Calculated properties

| Crystal | System | Functional | Partial charge of the reacting Cu atom at the transition state from Bader analysis [e] | Partial charge of the reacting O atom at the transition state from Bader analysis [e] | Partial charge of the reacting Hf atom at the transition state from Bader analysis [e] | Partial charge of the reacting I atom at the transition state from Bader analysis [e] |
|---|---|---|---|---|---|---|
| pristine Cu(111) | reaction [C2H3O2]* + HfI4 → I* + [C2H3O2]HfI3* at a full inhibitor layer of acetic acid (bound by AcOH → C2H3O2* + ½ H2; 6.7 per nm²), 1.48 nm² supercell | r²SCAN+rVV10 | 0.11 | -1.25 | 2.19 | -0.33 |